Computed values

[GGA-PBEsol] Pd2AuIn in P4/mmm, No. 123 (remark: without LO-TO splitting): highest Γ-point phonon frequency = 187 1/cm
[PET-OMat-S (machine-learned potential)] La3RhS2 in I4/mmm, No. 139 (remark: without LO-TO splitting): highest Γ-point phonon frequency = 231 1/cm
[GGA-PBEsol] Cs2SnClBr5 in I4mm (remark: without LO-TO splitting): highest Γ-point phonon frequency = 270 1/cm
[SevenNet-0 (machine-learned potential)] Sb2AsBi in I-42d (remark: without LO-TO splitting): highest Γ-point phonon frequency = 112 1/cm